## Ag4SO (space group P-43m)
r²SCAN results
formation enthalpy: -0.13 eV/atom

## BiGeSbTe4 (space group P2/m), 2D sheet, 1L nanosheet
LDA results
calculated bandgap: 0.87 eV
expt.: bulk BiGeSbTe4 (trigonal, R-3m): band gap = 0.2 eV

## GaAl3PSb3 (space group Cm)
PBEsol results
average volume per atom: 26.7 Å³/atom

## Br2Ca2CuO2, neutral calcium vacancy in a sheet, relative to the pure elements, supercell of 28 atoms
PET-OMAD-S (machine-learned potential) results
formation energy E_f: 6.15 eV

## MoO3 (molybdenum(VI) oxide) (space group Pm-3m), neutral native molybdenum interstitial, simulation box of 32 atoms
r²SCAN results
DOS within ~0.4 eV of E_F: 0.372 states/eV per atom

## AsIn2N (11-20) surface (space group R3m), thickness t = 5.8 Å
PW91 results
calculated bandgap: 0.29 eV

## BaZnF4 (space group Cmc21), (110) surface, 4.0 Å film
PBEsol results
mean NN distance: 2.040 Å
film thickness measured between the outermost atomic centers: 3.310 Å
minimum distance between any two atoms: 1.900 Å

## Cu2SO4 (copper(I) sulfate) (space group Fddd), 2D sheet, 3-layer
vdW-DF2 results
conduction band minimum below the vacuum level: 4.36 eV

## Al5InSb6 (10-10) surface (space group P31m), thickness t = 13.1 Å
r²SCAN results
conduction band minimum below the vacuum level: 3.95 eV

## MnPS3 (manganese phosphorus trisulfide) (space group C2/m), zinc on the manganese site, 1/6 substitution
PET-OMat-S (machine-learned potential) results
remark: doubtful: it includes the strain energy of another functional's geometry
ΔE_sub: -0.05 eV

## SeTe2Zn3 (space group P3m1)
PBEsol results
reciprocal of the direction-averaged inverse hole effective mass: 0.181 mₑ
Voigt–Reuss–Hill shear modulus: 24.95 GPa
Young's modulus (Voigt–Reuss–Hill average): 64.87 GPa
elastic stiffness coefficient c11: 92.66 GPa
elastic stiffness coefficient c12: 36.89 GPa

## AlCoNiTi (110) surface (space group P4mm), thickness t = 4.2 Å
PBE results
workfunction: 4.44 eV

## CuPt-ordered AlGaAs2 (space group R3m), (11-20) surface, 6.0 Å film
r²SCAN results
conduction band minimum below the vacuum level: 4.93 eV

## ordered Sc0.5In0.5N (space group Pmm2), neutral nitrogen vacancy (site 2 of 6), relative to the pure elements, supercell of 24 atoms
r²SCAN results
formation energy E_f: 3.52 eV

## S7SeSn2Ti2 (space group P3m1), neutral tin-on-titanium antisite defect (next to 6 S), relative to the pure elements, supercell of 36 atoms
PBE+D3(BJ) results
formation energy E_f: 2.89 eV

## PAsO4 (space group Pnma), sheet, 2 layers
r2SCAN+D3(BJ) results
remark: doubtful
reciprocal of the direction-averaged inverse hole effective mass: 5.522 mₑ

## ordered Ga0.25Al0.75N (010) surface (space group Cm), thickness t = 6.3 Å
PBEsol results
mean NN distance: 1.831 Å
film thickness measured between the outermost atomic centers: 4.776 Å
minimum distance between any two atoms: 1.789 Å

## Ir2NiSi6 (space group C2/m), neutral nickel vacancy, simulation box of 36 atoms
PBEsol results
DOS within ~0.4 eV of E_F: 0.289 states/eV per atom

## NiRu3 (space group Pm-3m)
PBEsol results
average volume per atom: 12.7 Å³/atom

## PbS (lead(II) sulfide), 2D sheet
PBE results
remark: doubtful
conduction band minimum below the vacuum level: 4.79 eV

## chalcopyrite AgGaS2 (space group I-42d)
HSE06@PBE results
calculated largest E_g near the Fermi energy: 2.128 eV
calculated energy separation between the highest filled and lowest empty states: 2.128 eV
expt.: band gap = 2.73 eV (direct)

## vacancy-ordered double perovskite cesium hexachloroplumbate(IV), antimony on the lead site, 1/4 substitution
PBE results
ΔE_sub: -0.39 eV

## Al2NP (11-20) surface (space group P3m1), thickness t = 7.0 Å
BLYP results
surface energy: 0.27 J/m2

## HfZrMo3W (space group R3m)
optB88-vdW results
remark: doubtful: it includes the strain energy of another functional's geometry
HfZrW4–HfZrMo4 mixing energy (F-43m endmembers as reference): 8.318 meV/atom